Relaxed structures from a DFT study of Ti on Au's site at the 1/2⟨110⟩ 60° dislocation in Au (Fm-3m)

They can include metastable forms and reference structures, such as a clean host or a free molecule. Learned potentials proposed many of the starting structures, and made any amorphous part.

The defect in the dipole's cell (Au629Ti), relaxed in PBEsol with the first 426 atoms held:
630
Lattice="43.9403 0 -0.7218 1.2405 28.2963 0.7132 0 0 8.6613" pbc="T T T"
Au 30.898 0.944 -0.379
Au 36.045 0.956 -0.277
Au 27.482 3.318 -0.309
Au 32.586 3.256 -0.284
Au 22.343 3.484 -0.265
Au 42.462 10.467 -0.264
Au 44.093 12.923 -0.321
Au 37.706 3.279 -0.156
Au 29.203 5.614 -0.243
Au 34.266 5.583 -0.192
Au 24.117 5.735 -0.234
Au 30.933 7.942 -0.177
Au 25.957 8.037 -0.189
Au 40.888 8.031 -0.162
Au 37.557 10.347 -0.157
Au 39.202 12.779 -0.186
Au 40.848 15.215 -0.201
Au 42.473 17.647 -0.219
Au 41.219 1.049 -0.068
Au 39.33 5.637 -0.109
Au 35.922 7.942 -0.146
Au 32.637 10.303 -0.128
Au 27.719 10.375 -0.126
Au 29.42 12.727 -0.066
Au 34.316 12.698 -0.105
Au 35.974 15.122 -0.09
Au 37.597 17.567 -0.061
Au 42.842 3.41 -0.025
Au 31.095 15.093 -0.016
Au 32.749 17.485 0.031
Au 39.181 20.022 -0.03
Au 34.386 19.933 0.081
Au 32.21 22.332 0.143
Au 37.485 22.38 0.122
Au 33.931 24.628 0.185
Au 3.418 10.666 0.269
Au 39.146 24.696 0.317
Au 30.442 26.945 0.264
Au 35.608 26.94 0.29
Au 1.867 8.208 0.388
Au 1.799 15.387 0.369
Au 40.818 26.998 0.543
Au 42.774 22.468 0.58
Au 0.494 5.775 0.713
Au 44.384 24.811 0.692
Au 2.457 1.239 0.805
Au 4.097 3.591 0.917
Au 33.466 0.942 1.093
Au 28.332 0.979 1.065
Au 7.662 1.351 1.085
Au 30.035 3.273 1.136
Au 35.143 3.259 1.212
Au 24.919 3.391 1.15
Au 19.751 3.582 1.217
Au 31.735 5.588 1.218
Au 26.666 5.664 1.198
Au 21.545 5.822 1.233
Au 5.761 5.899 1.224
Au 43.357 8.107 1.224
Au 40.011 10.398 1.245
Au 41.647 12.837 1.196
Au 43.294 15.285 1.17
Au 38.634 0.983 1.28
Au 9.334 3.659 1.262
Au 14.542 3.7 1.284
Au 36.798 5.597 1.295
Au 16.305 5.97 1.303
Au 33.429 7.931 1.283
Au 28.44 7.978 1.257
Au 38.409 7.977 1.301
Au 23.492 8.119 1.263
Au 18.646 8.322 1.307
Au 30.175 10.324 1.317
Au 35.1 10.313 1.308
Au 36.76 12.731 1.304
Au 38.409 15.168 1.304
Au 40.026 17.601 1.315
Au 41.597 20.023 1.274
Au 43.805 1.14 1.448
Au 40.27 3.332 1.357
Au 41.872 5.698 1.374
Au 11.007 5.981 1.366
Au 9.122 8.33 1.445
Au 13.89 8.419 1.369
Au 31.869 12.694 1.362
Au 33.537 15.089 1.395
Au 35.174 17.517 1.433
Au 10.721 10.801 1.496
Au 36.775 19.988 1.486
Au 4.005 22.616 1.545
Au 2.067 27.171 1.468
Au 5.866 10.718 1.619
Au 7.485 13.149 1.627
Au 9.132 15.587 1.625
Au 32.012 19.907 1.557
Au 7.477 20.34 1.625
Au 34.857 22.341 1.558
Au 31.326 24.63 1.641
Au 5.604 24.982 1.56
Au 7.237 27.334 1.633
Au 4.296 8.295 1.67
Au 4.246 15.476 1.737
Au 5.88 17.917 1.686
Au 2.531 20.204 1.712
Au 40.108 22.419 1.679
Au 36.535 24.66 1.654
Au 33.023 26.926 1.703
Au 0.971 10.565 1.813
Au 2.598 13.026 1.765
Au 0.98 17.745 1.847
Au 38.207 26.967 1.826
Au 41.772 24.726 1.986
Au 43.414 27.073 2.108
Au 1.488 3.501 2.22
Au 3.093 5.848 2.314
Au 5.052 1.319 2.366
Au 30.898 0.944 2.508
Au 36.045 0.956 2.61
Au 10.262 1.38 2.627
Au 27.482 3.318 2.578
Au 32.586 3.256 2.603
Au 22.343 3.484 2.622
Au 6.723 3.623 2.591
Au 29.203 5.614 2.644
Au 42.462 10.467 2.623
Au 44.093 12.923 2.566
Au 44.024 20.101 2.555
Au 37.706 3.279 2.731
Au 11.938 3.695 2.737
Au 17.148 3.66 2.698
Au 34.266 5.583 2.695
Au 24.117 5.735 2.653
Au 18.942 5.908 2.709
Au 30.933 7.942 2.711
Au 35.922 7.942 2.741
Au 25.957 8.037 2.698
Au 40.888 8.031 2.725
Au 21.054 8.219 2.725
Au 37.557 10.347 2.73
Au 39.202 12.779 2.701
Au 40.848 15.215 2.687
Au 42.473 17.647 2.668
Au 41.219 1.049 2.819
Au 39.33 5.637 2.779
Au 8.383 5.939 2.796
Au 13.651 5.997 2.784
Au 11.514 8.386 2.846
Au 16.263 8.397 2.781
Au 32.637 10.303 2.759
Au 27.719 10.375 2.761
Au 29.42 12.727 2.821
Au 34.316 12.698 2.782
Au 35.974 15.122 2.797
Au 37.597 17.567 2.826
Au 42.842 3.41 2.863
Au 13.146 10.839 2.897
Au 31.095 15.093 2.871
Au 32.749 17.485 2.918
Au 39.181 20.022 2.857
Au 1.439 22.538 2.922
Au 3.031 24.902 2.941
Au 6.713 8.3 2.967
Au 8.297 10.752 2.992
Au 9.92 13.196 3.019
Au 34.386 19.933 2.969
Au 32.21 22.332 3.03
Au 37.485 22.38 3.009
Au 6.548 22.679 3.028
Au 4.653 27.264 2.984
Au 5.044 13.1 3.134
Au 6.69 15.538 3.118
Au 8.333 17.971 3.086
Au 4.998 20.283 3.091
Au 33.931 24.628 3.072
Au 8.168 25.039 3.072
Au 3.418 10.666 3.156
Au 3.428 17.845 3.199
Au 39.146 24.696 3.204
Au 30.442 26.945 3.151
Au 35.608 26.94 3.177
Au 9.827 27.364 3.191
Au 1.867 8.208 3.275
Au 1.799 15.387 3.256
Au 40.818 26.998 3.43
Au 42.774 22.468 3.467
Au 0.494 5.775 3.6
Au 44.384 24.811 3.579
Au 2.457 1.239 3.692
Au 4.097 3.591 3.804
Au 33.466 0.942 3.98
Au 28.332 0.979 3.952
Au 7.662 1.351 3.972
Au 30.035 3.273 4.023
Au 24.919 3.391 4.037
Au 35.143 3.259 4.099
Au 19.751 3.582 4.104
Au 9.334 3.659 4.149
Au 31.735 5.588 4.105
Au 26.666 5.664 4.085
Au 21.545 5.822 4.12
Au 5.761 5.899 4.111
Au 28.44 7.978 4.144
Au 43.357 8.107 4.111
Au 40.011 10.398 4.132
Au 41.647 12.837 4.083
Au 43.294 15.285 4.057
Au 38.634 0.983 4.167
Au 40.27 3.332 4.244
Au 14.542 3.7 4.171
Au 36.798 5.597 4.182
Au 16.305 5.97 4.191
Au 33.429 7.931 4.17
Au 38.409 7.977 4.188
Au 23.492 8.119 4.15
Au 18.646 8.322 4.194
Au 30.175 10.324 4.204
Au 35.1 10.313 4.195
Au 31.869 12.694 4.249
Au 36.76 12.731 4.191
Au 38.409 15.168 4.191
Au 40.026 17.601 4.202
Au 41.597 20.023 4.161
Au 43.805 1.14 4.335
Au 41.872 5.698 4.261
Au 11.007 5.981 4.253
Au 9.122 8.33 4.332
Au 13.89 8.419 4.257
Au 33.537 15.089 4.282
Au 35.174 17.517 4.32
Au 10.721 10.801 4.383
Au 32.012 19.907 4.444
Au 36.775 19.988 4.373
Au 34.857 22.341 4.445
Au 4.005 22.616 4.433
Au 5.604 24.982 4.447
Au 2.067 27.171 4.355
Au 5.866 10.718 4.506
Au 7.485 13.149 4.514
Au 9.132 15.587 4.512
Au 7.477 20.34 4.512
Au 31.326 24.63 4.528
Au 36.535 24.66 4.541
Au 7.237 27.334 4.52
Au 4.296 8.295 4.557
Au 4.246 15.476 4.624
Au 5.88 17.917 4.573
Au 2.531 20.204 4.599
Au 40.108 22.419 4.566
Au 33.023 26.926 4.59
Au 0.971 10.565 4.7
Au 2.598 13.026 4.652
Au 0.98 17.745 4.734
Au 38.207 26.968 4.713
Au 41.772 24.726 4.873
Au 43.414 27.073 4.996
Au 1.488 3.501 5.107
Au 3.093 5.848 5.201
Au 5.052 1.319 5.253
Au 30.898 0.944 5.395
Au 44.024 20.101 5.442
Au 36.045 0.956 5.497
Au 10.262 1.38 5.514
Au 27.482 3.318 5.465
Au 32.586 3.256 5.49
Au 22.343 3.484 5.51
Au 6.723 3.623 5.478
Au 29.203 5.614 5.531
Au 24.117 5.735 5.54
Au 42.462 10.467 5.51
Au 44.093 12.923 5.453
Au 37.706 3.279 5.618
Au 11.938 3.695 5.624
Au 17.148 3.66 5.586
Au 34.266 5.583 5.582
Au 18.942 5.908 5.596
Au 30.933 7.942 5.598
Au 35.922 7.942 5.628
Au 25.957 8.037 5.586
Au 40.888 8.031 5.612
Au 21.054 8.219 5.612
Au 32.637 10.303 5.647
Au 37.557 10.347 5.617
Au 27.719 10.375 5.648
Au 39.202 12.779 5.588
Au 40.848 15.215 5.574
Au 42.473 17.647 5.555
Au 41.219 1.049 5.706
Au 39.33 5.637 5.666
Au 8.383 5.94 5.683
Au 13.651 5.997 5.671
Au 11.514 8.386 5.733
Au 16.263 8.397 5.668
Au 29.42 12.727 5.709
Au 34.316 12.698 5.669
Au 35.974 15.122 5.685
Au 37.597 17.567 5.713
Au 39.181 20.022 5.744
Au 42.842 3.41 5.75
Au 13.145 10.839 5.784
Au 31.095 15.093 5.758
Au 32.749 17.485 5.805
Au 1.439 22.538 5.809
Au 3.031 24.902 5.828
Au 6.713 8.3 5.855
Au 8.297 10.752 5.879
Au 9.92 13.196 5.906
Au 34.386 19.933 5.856
Au 32.21 22.332 5.917
Au 37.485 22.38 5.896
Au 6.548 22.679 5.916
Au 4.653 27.264 5.871
Au 3.418 10.666 6.043
Au 5.044 13.1 6.021
Au 6.69 15.538 6.005
Au 8.333 17.971 5.973
Au 4.998 20.283 5.978
Au 33.931 24.628 5.959
Au 8.168 25.039 5.959
Au 30.442 26.945 6.038
Au 1.799 15.387 6.143
Au 3.428 17.845 6.086
Au 39.146 24.696 6.091
Au 35.608 26.94 6.064
Au 9.827 27.364 6.078
Au 1.867 8.208 6.162
Au 40.818 26.998 6.317
Au 42.774 22.468 6.354
Au 0.494 5.775 6.487
Au 44.384 24.811 6.466
Au 2.457 1.239 6.579
Au 4.097 3.591 6.692
Au 28.332 0.979 6.839
Au 33.466 0.942 6.867
Au 7.662 1.351 6.859
Au 30.035 3.273 6.91
Au 24.919 3.391 6.925
Au 43.294 15.285 6.944
Au 35.143 3.259 6.987
Au 19.751 3.582 6.991
Au 9.334 3.659 7.037
Au 31.735 5.588 6.992
Au 26.666 5.664 6.973
Au 21.545 5.822 7.007
Au 5.761 5.899 6.998
Au 28.44 7.978 7.031
Au 23.492 8.119 7.038
Au 43.357 8.107 6.999
Au 40.011 10.398 7.019
Au 41.647 12.837 6.971
Au 41.597 20.023 7.048
Au 38.634 0.983 7.053
Au 40.27 3.332 7.131
Au 14.542 3.7 7.058
Au 36.798 5.597 7.069
Au 41.872 5.698 7.149
Au 11.007 5.981 7.14
Au 16.305 5.97 7.078
Au 33.429 7.931 7.057
Au 38.409 7.977 7.075
Au 18.646 8.322 7.081
Au 13.89 8.419 7.144
Au 30.175 10.324 7.091
Au 35.1 10.313 7.083
Au 31.869 12.694 7.136
Au 36.76 12.731 7.079
Au 38.409 15.168 7.079
Au 40.026 17.601 7.09
Au 43.805 1.14 7.223
Au 9.122 8.33 7.219
Au 33.537 15.089 7.17
Au 35.174 17.517 7.208
Au 2.067 27.171 7.242
Au 10.721 10.801 7.27
Au 32.012 19.907 7.332
Au 36.775 19.988 7.26
Au 34.857 22.341 7.333
Au 4.005 22.616 7.32
Au 5.604 24.982 7.334
Au 4.296 8.295 7.444
Au 5.866 10.718 7.393
Au 7.485 13.149 7.402
Au 9.132 15.587 7.399
Au 7.477 20.34 7.399
Au 31.326 24.63 7.415
Au 36.535 24.66 7.429
Au 7.237 27.334 7.407
Au 2.598 13.026 7.539
Au 4.246 15.476 7.511
Au 5.88 17.917 7.461
Au 2.531 20.204 7.486
Au 40.108 22.419 7.454
Au 33.023 26.926 7.478
Au 0.971 10.565 7.586
Au 0.98 17.745 7.621
Au 38.207 26.967 7.601
Au 41.772 24.726 7.76
Au 43.414 27.073 7.883
Au 1.488 3.502 7.994
Au 5.052 1.319 8.14
Au 3.093 5.848 8.088
Au 44.024 20.101 8.33
Au 10.262 1.38 8.401
Au 6.723 3.623 8.365
Au 11.938 3.695 8.511
Au 17.148 3.66 8.472
Au 18.942 5.908 8.483
Au 21.054 8.219 8.499
Au 8.383 5.939 8.569
Au 13.651 5.997 8.558
Au 11.514 8.386 8.62
Au 16.263 8.397 8.555
Au 6.713 8.3 8.741
Au 13.146 10.839 8.671
Au 1.439 22.538 8.695
Au 3.031 24.902 8.715
Au 8.297 10.752 8.766
Au 9.92 13.196 8.793
Au 6.548 22.679 8.802
Au 8.168 25.039 8.846
Au 4.653 27.264 8.757
Au 5.044 13.1 8.908
Au 6.69 15.538 8.892
Au 8.333 17.971 8.86
Au 4.998 20.283 8.865
Au 3.428 17.845 8.973
Au 9.827 27.364 8.965
Au 25.763 1.051 -0.358
Au 20.597 1.245 -0.285
Au 24.54 12.893 -0.034
Au 26.214 15.232 0.036
Au 21.35 15.463 0.076
Au 27.898 17.572 0.099
Au 23.067 17.774 0.145
Au 29.633 19.94 0.146
Au 24.826 20.125 0.202
Ti 19.927 20.291 0.219
Au 26.92 22.434 0.22
Au 28.716 24.679 0.23
Au 21.717 22.57 0.271
Au 23.519 24.853 0.304
Au 25.272 27.1 0.326
Au 20.109 27.29 0.396
Au 23.18 1.142 1.118
Au 18.012 1.335 1.192
Au 12.849 1.399 1.217
Au 25.275 10.453 1.324
Au 20.419 10.671 1.359
Au 15.574 10.833 1.417
Au 26.976 12.797 1.393
Au 22.107 13.009 1.428
Au 12.357 13.236 1.534
Au 17.241 13.203 1.472
Au 28.652 15.143 1.455
Au 23.784 15.337 1.504
Au 18.918 15.561 1.532
Au 30.321 17.503 1.511
Au 14.025 15.639 1.564
Au 25.479 17.677 1.572
Au 20.613 17.927 1.59
Au 10.79 18.009 1.617
Au 15.723 18.014 1.604
Au 27.244 20.023 1.621
Au 22.359 20.215 1.645
Au 12.462 20.394 1.638
Au 17.485 20.356 1.641
Au 29.553 22.367 1.625
Au 9.081 22.723 1.625
Au 24.314 22.516 1.69
Au 19.221 22.63 1.697
Au 14.142 22.738 1.704
Au 26.111 24.76 1.711
Au 10.733 25.063 1.705
Au 27.855 27.005 1.733
Au 20.948 24.94 1.771
Au 15.843 25.059 1.785
Au 22.684 27.195 1.807
Au 12.408 27.38 1.824
Au 17.545 27.35 1.857
Au 25.762 1.049 2.529
Au 20.598 1.245 2.601
Au 15.429 1.391 2.655
Au 22.842 10.556 2.78
Au 17.998 10.772 2.829
Au 24.54 12.892 2.853
Au 19.677 13.119 2.892
Au 14.798 13.239 2.943
Au 26.216 15.231 2.924
Au 21.353 15.453 2.965
Au 11.576 15.625 3.032
Au 16.471 15.607 2.991
Au 27.898 17.574 2.988
Au 23.048 17.792 3.032
Au 13.255 18.025 3.05
Au 29.639 19.941 3.029
Au 18.165 17.952 3.062
Au 24.835 20.126 3.091
Au 19.933 20.296 3.073
Au 9.961 20.378 3.066
Au 14.956 20.389 3.098
Au 26.92 22.434 3.105
Au 11.613 22.74 3.113
Au 28.718 24.679 3.117
Au 21.77 22.611 3.168
Au 16.683 22.713 3.157
Au 23.529 24.861 3.191
Au 18.395 25.013 3.23
Au 13.291 25.069 3.203
Au 25.271 27.1 3.213
Au 20.109 27.291 3.28
Au 14.978 27.383 3.299
Au 23.182 1.144 4.006
Au 18.014 1.331 4.08
Au 12.848 1.401 4.104
Au 25.274 10.454 4.212
Au 20.418 10.671 4.245
Au 15.572 10.831 4.304
Au 26.977 12.796 4.28
Au 22.11 12.998 4.317
Au 28.653 15.142 4.342
Au 12.357 13.235 4.421
Au 17.239 13.196 4.36
Au 23.782 15.344 4.388
Au 18.92 15.54 4.423
Au 30.324 17.504 4.398
Au 14.023 15.635 4.452
Au 25.472 17.682 4.457
Au 20.617 17.896 4.491
Au 10.792 18.009 4.505
Au 15.709 18.012 4.494
Au 27.26 20.024 4.507
Au 12.446 20.394 4.525
Au 17.455 20.357 4.546
Au 29.555 22.365 4.512
Au 9.08 22.722 4.512
Au 22.39 20.222 4.551
Au 24.336 22.519 4.581
Au 14.151 22.737 4.588
Au 19.218 22.666 4.604
Au 26.12 24.764 4.598
Au 10.731 25.063 4.591
Au 27.859 27.007 4.62
Au 20.949 24.955 4.66
Au 15.847 25.055 4.67
Au 22.687 27.201 4.695
Au 12.407 27.382 4.711
Au 17.538 27.366 4.743
Au 25.762 1.05 5.416
Au 20.597 1.245 5.489
Au 15.43 1.388 5.549
Au 22.843 10.552 5.67
Au 17.997 10.771 5.716
Au 24.539 12.896 5.739
Au 19.677 13.115 5.782
Au 14.798 13.239 5.831
Au 26.216 15.232 5.809
Au 21.352 15.458 5.85
Au 11.576 15.625 5.92
Au 16.472 15.609 5.879
Au 27.898 17.575 5.871
Au 23.048 17.794 5.925
Au 13.254 18.026 5.941
Au 18.168 17.955 5.926
Au 29.64 19.942 5.924
Au 24.836 20.126 5.975
Au 19.928 20.308 6.031
Au 9.961 20.378 5.96
Au 14.956 20.389 5.98
Au 26.923 22.435 5.995
Au 21.774 22.614 6.032
Au 11.614 22.741 5.997
Au 16.684 22.715 6.049
Au 28.719 24.679 6.004
Au 23.531 24.863 6.079
Au 18.395 25.016 6.113
Au 13.291 25.069 6.088
Au 25.273 27.1 6.101
Au 20.11 27.289 6.172
Au 14.976 27.385 6.184
Au 23.18 1.14 6.893
Au 18.012 1.333 6.967
Au 12.848 1.4 6.992
Au 25.275 10.456 7.098
Au 20.419 10.669 7.133
Au 15.573 10.832 7.191
Au 26.976 12.798 7.167
Au 22.107 13.01 7.202
Au 17.241 13.202 7.248
Au 28.652 15.143 7.229
Au 12.357 13.236 7.308
Au 23.783 15.34 7.274
Au 14.026 15.639 7.34
Au 18.918 15.559 7.313
Au 30.321 17.503 7.285
Au 25.48 17.678 7.34
Au 20.614 17.931 7.394
Au 10.79 18.009 7.392
Au 15.725 18.016 7.384
Au 27.244 20.023 7.395
Au 12.462 20.394 7.412
Au 29.555 22.366 7.4
Au 9.081 22.724 7.399
Au 22.359 20.225 7.457
Au 17.482 20.366 7.451
Au 24.318 22.518 7.472
Au 19.223 22.633 7.51
Au 14.144 22.738 7.472
Au 26.113 24.76 7.486
Au 20.949 24.939 7.549
Au 10.733 25.063 7.478
Au 27.856 27.006 7.508
Au 15.842 25.061 7.553
Au 22.683 27.196 7.584
Au 17.545 27.35 7.631
Au 12.408 27.381 7.598
Au 15.432 1.383 8.433
Au 22.842 10.558 8.555
Au 17.998 10.773 8.603
Au 19.677 13.118 8.667
Au 14.796 13.237 8.718
Au 11.577 15.625 8.807
Au 16.474 15.615 8.765
Au 13.254 18.024 8.825
Au 18.196 18.004 8.825
Au 9.967 20.379 8.843
Au 14.964 20.388 8.87
Au 11.613 22.741 8.885
Au 16.657 22.73 8.936
Au 18.398 25.005 9.003
Au 13.292 25.068 8.976
Au 14.977 27.384 9.073

The defect in the perfect supercell (Au242Ti), relaxed in PBEsol with the first 39 atoms held:
243
Lattice="22.5026 0 1.4436 12.5015 21.2157 1.4436 0 0 8.6613" pbc="T T T"
Au 7.501 7.072 1.444
Au 9.168 9.429 1.444
Au 8.334 4.715 2.887
Au 10.001 7.072 2.887
Au 6.667 9.429 2.887
Au 11.668 9.429 2.887
Au 18.336 11.787 2.887
Au 23.336 11.787 2.887
Au 20.002 14.144 2.887
Au 21.669 16.501 2.887
Au 7.501 7.072 4.331
Au 9.168 9.429 4.331
Au 20.836 11.787 4.331
Au 25.836 11.787 4.331
Au 22.503 14.144 4.331
Au 8.334 4.715 5.774
Au 10.001 7.072 5.774
Au 6.667 9.429 5.774
Au 11.668 9.429 5.774
Au 18.336 11.787 5.774
Au 23.336 11.787 5.774
Au 20.002 14.144 5.774
Au 21.669 16.501 5.774
Au 7.501 7.072 7.218
Au 9.168 9.429 7.218
Au 20.836 11.787 7.218
Au 25.836 11.787 7.218
Au 22.503 14.144 7.218
Au 8.334 4.715 8.661
Au 10.001 7.072 8.661
Au 6.667 9.429 8.661
Au 11.668 9.429 8.661
Au 18.336 11.787 8.661
Au 23.336 11.787 8.661
Au 20.002 14.144 8.661
Au 21.669 16.501 8.661
Au 20.836 11.787 10.105
Au 25.836 11.787 10.105
Au 22.503 14.144 10.105
Au 2.496 0 1.447
Au 7.502 0.001 1.438
Au 12.508 0.002 1.444
Au 17.547 0 1.424
Au 19.187 2.321 1.426
Au 4.167 2.354 1.44
Au 9.167 2.357 1.445
Au 14.167 2.355 1.444
Au 5.834 4.712 1.443
Au 10.835 4.712 1.443
Au 15.837 4.715 1.446
Au 12.502 7.07 1.443
Au 17.505 7.066 1.443
Au 14.169 9.428 1.442
Au 10.835 11.788 1.442
Au 15.835 11.788 1.442
Au 12.499 14.153 1.443
Au 14.167 16.503 1.448
Au 20.009 0 2.848
Au 5.012 0 2.889
Au 9.996 0.001 2.883
Au 15.008 0.002 2.886
Au 1.675 2.352 2.887
Au 6.662 2.356 2.887
Au 11.669 2.356 2.888
Au 16.678 2.351 2.879
Au 21.678 2.365 2.9
Au 3.334 4.712 2.886
Au 13.336 4.711 2.887
Au 18.337 4.711 2.888
Au 23.338 4.715 2.885
Au 5.001 7.07 2.887
Au 15.001 7.071 2.888
Au 20.002 7.07 2.885
Au 25.004 7.072 2.886
Au 16.668 9.431 2.884
Au 21.669 9.428 2.886
Au 26.671 9.431 2.887
Au 8.336 11.788 2.887
Au 13.335 11.786 2.884
Au 28.339 11.789 2.888
Au 10.002 14.147 2.885
Au 15.002 14.145 2.888
Au 25.004 14.148 2.887
Au 30.005 14.149 2.887
Au 11.667 16.506 2.891
Au 16.667 16.505 2.89
Au 26.672 16.509 2.887
Au 31.671 16.512 2.885
Au 13.325 18.867 2.884
Au 18.335 18.861 2.89
Au 23.337 18.861 2.887
Au 28.349 18.867 2.883
Au 33.318 18.893 2.872
Au 2.494 -0.002 4.332
Au 7.506 0 4.335
Au 12.49 0.001 4.329
Au 17.512 0.002 4.325
Au 22.492 -0.001 4.336
Au 4.162 2.353 4.334
Au 9.165 2.356 4.33
Au 14.177 2.352 4.329
Au 19.172 2.35 4.328
Au 5.833 4.711 4.33
Au 10.833 4.713 4.33
Au 15.84 4.708 4.329
Au 20.831 4.72 4.33
Au 12.501 7.07 4.33
Au 17.499 7.079 4.33
Au 22.503 7.072 4.331
Au 14.168 9.431 4.33
Au 19.169 9.428 4.331
Au 24.17 9.429 4.331
Au 10.835 11.789 4.33
Au 15.836 11.786 4.331
Au 12.505 14.137 4.331
Au 17.502 14.146 4.331
Au 27.503 14.147 4.33
Au 14.164 16.508 4.332
Au 19.17 16.503 4.331
Au 24.17 16.505 4.331
Au 29.169 16.503 4.33
Au 30.829 18.85 4.346
Au 15.826 18.864 4.332
Au 20.838 18.86 4.331
Au 25.841 18.863 4.327
Au 4.994 -0.001 5.774
Au 10 0 5.78
Au 15.006 0.001 5.771
Au 19.996 0.001 5.813
Au 1.655 2.349 5.778
Au 16.678 2.35 5.777
Au 6.666 2.356 5.775
Au 11.668 2.355 5.771
Au 21.677 2.367 5.759
Au 3.331 4.708 5.775
Au 13.336 4.711 5.771
Au 18.336 4.71 5.77
Au 23.337 4.714 5.775
Au 5 7.069 5.775
Au 15.001 7.071 5.773
Au 20.001 7.069 5.776
Au 25.003 7.069 5.775
Au 16.669 9.43 5.777
Au 21.668 9.428 5.775
Au 26.669 9.428 5.774
Au 8.335 11.787 5.775
Au 13.336 11.785 5.777
Au 28.336 11.787 5.774
Au 10.002 14.146 5.776
Au 15.002 14.145 5.773
Au 25.003 14.146 5.774
Au 30.003 14.145 5.774
Au 11.666 16.505 5.773
Au 16.668 16.505 5.774
Au 26.67 16.504 5.775
Au 31.675 16.497 5.775
Au 13.325 18.865 5.782
Au 18.335 18.861 5.773
Au 23.341 18.861 5.774
Au 28.328 18.864 5.774
Au 33.334 18.866 5.776
Au 2.484 -0.002 7.219
Au 7.494 0 7.221
Au 12.511 0.001 7.216
Au 17.541 0.005 7.236
Au 22.457 0.001 7.237
Au 19.188 2.324 7.233
Au 4.164 2.353 7.218
Au 9.168 2.357 7.217
Au 14.167 2.355 7.212
Au 5.832 4.711 7.218
Au 10.836 4.712 7.216
Au 15.837 4.714 7.213
Au 20.835 4.705 7.22
Au 12.502 7.07 7.217
Au 17.505 7.063 7.218
Au 22.502 7.068 7.218
Au 14.169 9.428 7.219
Au 19.169 9.428 7.219
Au 24.169 9.428 7.217
Au 10.835 11.788 7.218
Au 15.835 11.788 7.219
Au 17.501 14.146 7.218
Au 27.503 14.145 7.218
Au 12.499 14.15 7.218
Au 14.167 16.502 7.215
Au 19.168 16.504 7.218
Au 24.169 16.505 7.218
Au 29.169 16.502 7.219
Au 15.836 18.861 7.217
Au 20.837 18.859 7.216
Au 25.837 18.863 7.221
Au 30.828 18.852 7.205
Au 4.991 0 8.663
Au 10.008 0.001 8.658
Au 15.018 0.002 8.66
Ti 20.002 0.001 8.661
Au 21.644 2.322 8.664
Au 1.659 2.35 8.659
Au 6.669 2.356 8.66
Au 11.668 2.356 8.661
Au 16.656 2.368 8.66
Au 3.331 4.71 8.66
Au 13.336 4.712 8.66
Au 18.34 4.7 8.661
Au 23.337 4.712 8.661
Au 5 7.069 8.661
Au 15.002 7.069 8.661
Au 20.003 7.068 8.661
Au 25.007 7.077 8.661
Au 16.67 9.426 8.661
Au 21.669 9.428 8.661
Au 26.674 9.436 8.662
Au 8.335 11.788 8.662
Au 13.334 11.79 8.661
Au 28.341 11.793 8.661
Au 10.001 14.148 8.661
Au 15.001 14.147 8.661
Au 25.003 14.148 8.662
Au 30.007 14.151 8.662
Au 11.663 16.517 8.661
Au 16.667 16.504 8.662
Au 26.673 16.507 8.662
Au 31.671 16.514 8.665
Au 13.348 18.848 8.663
Au 18.336 18.86 8.662
Au 23.334 18.86 8.662
Au 28.345 18.866 8.663
Au 33.319 18.896 8.679
Au 20.836 4.703 10.102
Au 22.5 7.066 10.104
Au 19.169 9.429 10.104
Au 24.168 9.426 10.104
Au 17.502 14.146 10.105
Au 27.5 14.142 10.105
Au 19.167 16.504 10.106
Au 24.171 16.505 10.105
Au 29.17 16.505 10.105
Au 15.837 18.862 10.11
Au 20.835 18.86 10.106
Au 25.84 18.864 10.105
Au 30.862 18.895 10.102
Au 34.965 21.212 11.53
